DFT results

An H atom (of a hydroxyl; nearest O at 1.020 and 1.54 Å; its O has In at 2.16 Å (which has 5 O), In at 2.24 Å (6 O), In at 2.30 Å (6 O)) at interstitial H (charge +1; as a hydroxyl; nearest metals In at 2.3 Å, In at 2.6 Å, In at 2.7 Å, In at 2.7 Å and Ga at 3.0 Å) in amorphous In-Ga-Zn-O (In:Ga:Zn = 2:2:1) was studied in LAK on r²SCAN geometries (remark: such values missed their lab check, which had only other elements; a learned potential made the glass; includes a lasting rearrangement of the glass), where its NQCC C_Q for ²H equals 0.149 MHz and its quadrupolar asymmetry equals 0.07.
Within ωB97M-V/C-PCM//B3LYP-D4 with no outer waters, the solution-phase reaction C6H5NO2 + [SiO2(OH)2]²⁻ → H2O + [SiO2(C6H4NO2)(OH)]²⁻ (solvent: water) (ligand, in any protonation state: picolinate) (remark: not checked against measurements, and ωB97M-V/SMD's mean absolute error on binding constants is 8.1 log units) is found to have a logarithm of the equilibrium constant (log_10 K) at 25 °C of -1.2.